Calculated properties

Calculations on NaCaSb (F-43m) with HSE06+BSE yield a median optical excitation energy of 3.545 eV.

With TASK, we obtain for Zn2PtPd2O8 (C2/m) a median optical excitation energy of 4.374 eV.

With PBEsol, we obtain for InAl2GaAs2P2 (Cm) a median optical excitation energy of 4.070 eV.

With LDA, we obtain for B8 barium oxide a median optical excitation energy of 7.143 eV.

With Hartree-Fock, we obtain for Mg2Hg2Se3S (Pm) a median optical excitation energy of 12.82 eV.

With r²SCAN+rVV10, we obtain for krypton (Fm-3m) a median optical excitation energy of 13.43 eV and a structural energy difference ΔE relative to the hcp phase of 0.02 meV atom⁻¹.

With HSE06+BSE, we obtain for ZnBe3S3Te (Pm) a median optical excitation energy of 6.056 eV.

With PBEsol, we obtain for SnRaLiNaSe4 (I-4) a median optical excitation energy of 4.962 eV.

With rev-vdW-DF2, we obtain for Ta3SBr7 (Cm) (ε_[010] = +3%, uniaxial) a median optical excitation energy of 4.357 eV, an E(ε) − E(0) of 6.099 meV atom⁻¹ and a uniaxial normal stress (compression negative) of 2.611 GPa.

Calculations on Hg2Cd2Se3S (Pm) with Hartree-Fock yield a median optical excitation energy of 12.01 eV.

Calculations on SrBaNH (P63mc) with HSE06+BSE yield a median optical excitation energy of 4.101 eV.

With r²SCAN-L, we obtain for Be6CdHgSe8 (F-43m) a median optical excitation energy of 6.091 eV.

With PBEsol, we obtain for α-PbO2-type tin dioxide a median optical excitation energy of 8.173 eV.

With r2SCAN, we obtain for Cd2La3YO8 (Amm2) a median optical excitation energy of 7.699 eV.

Calculations on ordered Ba0.5Sr0.5O2 (C2/m) (under 4 GPa) with r2SCAN yield a median optical excitation energy of 10.67 eV.

With TASK, we obtain for MgSrO4 (C2) (biaxial ε∥ = +0.5%, (100) plane) a median optical excitation energy of 11.79 eV.

Calculations on PbSrGeSe4 (Ama2) with r²SCAN+rVV10 yield a median optical excitation energy of 4.514 eV.

With BEEF-vdW, we obtain for ordered ZnSe0.125Te0.875 (Pmm2) (strained +2.4% in shear between [100] and [001]) a median optical excitation energy of 4.458 eV.

With r2SCAN, we obtain for cadmium diarsenide (I4122) (biaxial ε∥ = -1%, (110) plane) a median optical excitation energy of 3.374 eV, an E(ε) − E(0) of 1.976 meV atom⁻¹ and an average in-plane stress (σxx + σyy)/2 (tensile > 0) of -1.120 GPa.

With HSE06+BSE, we obtain for RbBrI6 (R-3m) (remark: doubtful) a median optical excitation energy of 2.576 eV.

With G0W0+BSE, we obtain for wolframite indium niobate (ε_[010] = +1%, uniaxial) a median optical excitation energy of 8.148 eV.

With PBEsol, we obtain for HfBi2PbO6 (R3) a median optical excitation energy of 5.517 eV.

With HSE06+BSE, we obtain for ordered Mg0.5Cd0.5Te (Amm2) a median optical excitation energy of 4.423 eV.

With M08-SO, we obtain for PTO (R-3c) a median optical excitation energy of 10.31 eV.

Calculations on ScNaS2O8 (C2/m) with PBEsol yield a median optical excitation energy of 10.47 eV.

With rSCAN, we obtain for Ba2GeS3 (C2/c) a median optical excitation energy of 4.899 eV.

With HSE06+BSE, we obtain for CdBa2Se2F2 (P-4m2) (strained +2.4% in shear between [100] and [001]) a median optical excitation energy of 6.056 eV.

With PBEsol, we obtain for cubic K3ScF6 (Fm-3m) a median optical excitation energy of 13.79 eV.

Calculations on anatase TiO2 (I41/amd) (-1% uniaxial strain along [100]) with HSE06+BSE yield a median optical excitation energy of 5.911 eV.

Calculations on B4BiAsSb2 (Amm2) (biaxial ε∥ = -0.8%, (001) plane) with HLE17 yield a median optical excitation energy of 4.728 eV.

With r2SCAN, we obtain for HfTiFe3As2 (R3m) a median optical excitation energy of 2.608 eV.

With r²SCAN+D3(BJ), we obtain for SbTeBr (P3m1) (in the SbSeBr lattice) a median optical excitation energy of 3.280 eV.